DFT results

compound & space group & system & theory & remark & result \\
\hline
CdKRbO$_{2}$ & I4mm & (110) face, 5.6 Å thin film & HSE06 & - & calculated band gap E$_{g}$ 3.07 eV \\
YCu2Sb2S2O4 & I4/mmm & Br substituting for S, 1 in 8 & r2SCAN+D3(BJ) & - & density of states within about 0.4 eV of the Fermi energy 0.236 states/eV per atom \\
Tl2ZrCl4Br2 & C2/m & - & WC & - & transverse sound velocity v$_{t}$ of the polycrystalline aggregate 0.864 km s⁻¹; θ$_{D}$^el 94.34 K \\
SnZnCu$_{2}$S$_{4}$ & P-42c & indium dopant on a tin site, 1 in every 4 substituted & PBEsol & - & substitution energy E$_{sub}$ -0.27 eV \\
PdK$_{2}$Te$_{2}$ & Cmc2$_{1}$ & - & r2SCAN & - & θ$_{D}$^el 131.4 K \\
SnInNi$_{2}$ & Pmm2 & neutral tin vacancy defect (site 3 of 3), 24-site supercell, all Δμ = 0 relative to the elemental phases & HSE06 & doubtful: it includes the strain energy of another functional's geometry & formation energy 1.93 eV \\
BiPd$_{9}$Nb$_{2}$ & P4/mmm & neutral niobium vacancy defect, 24-site supercell, all Δμ = 0 relative to the elemental phases & HSE06 & doubtful: it includes the strain energy of another functional's geometry & formation energy 1.54 eV \\
SnNiLa$_{3}$ & P6$_{3}$/mmc & - & MACE-MPA-0 (machine-learned potential) & - & B$_{0}$ 32 GPa \\
CoFe$_{2}$ & - & film with its surfaces parallel to the (001) planes, approx. thickness: 12 Å, orientation: {110} (parent cubic basis), substitution: Mn for outermost Fe & vdW-DF-C09 & - & work function φ 4.78 eV \\
TaNb4Ru5 & P4/m & - & PET-OMAD-S (machine-learned potential) & without LO-TO splitting & highest phonon wavenumber at q = 0 (without LO–TO splitting) 235 cm-1 \\
SrCO$_{3}$ & Ama2 & silicon dopant on a carbon site, 1 in every 6 substituted & r2SCAN & - & lattice constant a 9.082 Å; unit-cell edge length b 6.712 Å; lattice parameter c 4.603 Å; average of the 3 shortest interatomic distances from the doping site 1.598 Å; lattice volume change on a per-atom basis -0.174 % \\
Cu2NiGeS4 & Fmm2 & - & r2SCAN & doubtful & net magnetic moment μ 0.19 μ_B/atom \\
PtLa$_{8}$Ge$_{5}$ & I-4 & antimony dopant on a germanium site (site 2 of 2), 1 in every 10 substituted & PBEsol & - & substitution energy E$_{sub}$ -0.73 eV \\
Au$_{4}$Ti & C2/m & lithium dopant on a titanium site, 1 in every 6 substituted & HSE03 & - & density of states within about 0.4 eV of the Fermi energy 0.273 states/eV per atom \\
Ta$_{3}$CaBa$_{4}$O$_{12}$ & Im-3m & - & HSE12s & - & B$_{0}$ 162 GPa \\
SrHN & Cmcm & (001) surface, 16.3 Å film & LDA & - & ionization energy 3.00 eV \\
RhBr$_{3}$ & - & sulfur dopant on a bromine site in a sheet, 1 in every 24 substituted & r2SCAN & doubtful & electron affinity χ 5.43 eV \\
Zn$_{4}$RuHf$_{5}$ & P4/mmm & - & r2SCAN & - & E$_{form}$ -0.35 eV atom⁻¹ \\
NiB$_{4}$ & R-3m & phosphorus dopant on a boron site (7-fold site), 1 in every 52 substituted & r2SCAN & - & density of states within about 0.4 eV of the Fermi energy 0.165 states/eV per atom \\
MnMoV$_{4}$Nb$_{2}$ & Cmmm & - & r2SCAN & - & calculated density 7.813 g/cm^3; mean NN distance 2.600 Å; lattice constant a 6.053 Å; unit-cell edge length b 12.52 Å; lattice parameter c 3.033 Å; avg. distance from Nb to its 14 NNs 2.869 Å \\
pyrochlore In$_{2}$Si$_{2}$O$_{7}$ & - & chromium dopant on a silicon site, 1 in every 8 substituted & r2SCAN & doubtful & substitution energy E$_{sub}$ 2.62 eV \\
PdNiF2 & R-3m & (11-20) surface, 7.1 Å film & BLYP & - & density of states within about 0.2 eV of the Fermi energy 0.890 states/eV per atom; near-E$_{F}$ spin polarization -38.16 %; maximum local spin moment 1.507 μB \\
Na3AlF6 & P21/c & neutral F vacancy (site 1 of 3), 40-atom cell & r2SCAN & - & cell spin magnetic moment 1 μB; maximum local spin moment 0.057 μB \\
CoAl4 & I4/mmm & neutral Al vacancy (13-fold site), 25-atom cell & r2SCAN & - & average outward movement of the atoms coordinating the defect site -0.034 Å; largest displacement magnitude among host-lattice atoms 0.068 Å \\
Hf$_{2}$Sc$_{3}$N$_{4}$ & C2/m & (001) face, 20.2 Å thin film & r2SCAN & - & mean NN distance 2.176 Å; slab thickness between the outermost nuclei 18.60 Å; shortest interatomic distance 2.048 Å \\
AgIr$_{2}$LiO$_{6}$ & R3 & neutral iridium vacancy defect (site 1 of 2), supercell of 40 atoms & PBEsol & - & average outward movement of the atoms coordinating the defect site 0.062 Å \\
In$_{3}$N$_{2}$As & Cm & - & HSE06 & - & density of states within about 0.4 eV of the Fermi energy 0.054 states/eV per atom \\
Al$_{2}$CrTa$_{3}$C$_{2}$ & P3m1 & - & SCAN & - & density of states within about 0.4 eV of the Fermi energy 0.409 states/eV per atom \\
VWO$_{4}$ & Pmn2$_{1}$ & - & r2SCAN & - & E$_{form}$ -2.39 eV atom⁻¹ \\
MnWB4 & P21/m & - & r2SCAN & - & net magnetic moment μ 0.44 μ_B/atom \\
MnBaP$_{2}$S$_{8}$ & P-3 & (11-20) face, 8.7 Å thin film & HSE06 & - & electron affinity χ 5.84 eV \\
ZrO$_{2}$ & - & film with its surfaces parallel to the (110) planes, ≈7 Å thick, Zr → W substitution at the outermost Zr sites & WC & - & ionization energy 4.93 eV \\